Formula  Space group  System  Theory  Remark  VBM depth below vacuum [eV]  measured
chalcopyrite LISe(110)  I-42d  -  r2SCAN  -  6.22  -
trigonal Al2GaP3(11-20)  P3m1  -  r2SCAN  -  5.83  -
Cs2LiNbTe4  Fddd  (001) surface  r²SCAN+rVV10  -  4.38  -
Nd3FeO6  Cmc21  (110) surface  r²SCAN+U  4f levels left out  4.73  -
BaY2ZnO5  Pnma  (011) surface  r²SCAN+rVV10  -  4.63  -
orthorhombic ScSbTe(001)  Pnma  -  r2SCAN  -  4.75  -
monoclinic MoSmO4F(10-2)  P2_1/c  -  r2SCAN  4f levels left out  7.86  -
CaF2  Pnma  (011) surface  r2SCAN  -  8.36  CaF2 (Fm-3m): ionisation energy 11.96 eV (printed as work function, Fermi energy plus half the gap)
cubic Mg3N2 (trimagnesium dinitride)  Ia-3  (111) surface  r²SCAN+rVV10  -  3.56  -
MgHg2CdSe4  I-42m  (001) surface  r²SCAN+rVV10  -  5.92  -
beta-GaO(OH)  Pmn21  (010) surface  r2SCAN  -  5.52  -
orthorhombic Be2MgTe3(100)  Cmc2_1  -  r²SCAN+rVV10  -  5.95  -
monoclinic Rb2GeS3(11-1)  C2/m  -  r2SCAN  -  4.71  -
orthorhombic LiSi2N3(110)  Cmc2_1  -  r2SCAN  -  5.68  -
trigonal MnZn3S4(11-20)  P3m1  -  r²SCAN+rVV10  -  6.06  -
hexagonal Mg2Ge3O8(11-20)  P6_3mc  -  r²SCAN+U  -  7.45  -
hexagonal antiperovskite BiBa3N(10-10)  -  -  r²SCAN+rVV10  -  3.30  -
rhombohedral ZnTiF6 (zinc fluorotitanate)  R-3  (01-12) surface  r²SCAN+U+rVV10  -  9.87  -
orthorhombic MgAl2S4 (magnesium thioaluminate)  Pnma  (100) surface  r²SCAN+rVV10  -  6.65  -
rhombohedral As2Te2S(0001)  R-3m  -  r²SCAN+rVV10  -  5.02  -
InAs (indium(III) arsenide)  -  (110) surface  r2SCAN  -  5.09  ionisation energy 5.37 eV (single crystal, (110) face, 1x1 surface)
Sm3CuSiS7  P63  (10-10) surface  r²SCAN+rVV10  4f levels left out  5.76  -
orthorhombic BaVS3 (barium vanadium trisulfide)  Cmc2_1  (110) surface  r2SCAN  -  3.92  -
monoclinic As2Se2S(100)  C2/m  -  r²SCAN+rVV10  -  5.36  -